Simulation summary

| compound | space group | system | functional | mean atomic volume [Å^3/atom] |
|---|---|---|---|---|
| tetragonal Mg2CdZnTe4 | No. 121 | -1% (001) biaxial strain | PET-MAD-S 1.6+D3(BJ) (machine-learned potential) | 31.8 |
| TaCo4Ti5 | P4/mmm | - | PBEsol | 13.5 |